Calculated properties

La$_5$ZnIn$_4$ (space group P4/mmm) by DFT (r2SCAN) -> Bader partial charge averaged over La sites 1.18 e, Bader partial charge averaged over Zn sites -1.13 e, Bader partial charge averaged over In sites -1.19 e
LaTeS (space group P4/nmm) by r2SCAN+rVV10 -> rigidity modulus 32.8 GPa, modulus of elasticity 84.8 GPa, lateral contraction ratio ν 0.29, mass per unit volume 6.12 g/cm^3, inverse volume compressibility 68.1 GPa, universal anisotropy index (5G_V/G$_R$ + K$_V$/K$_R$ − 6) 0.30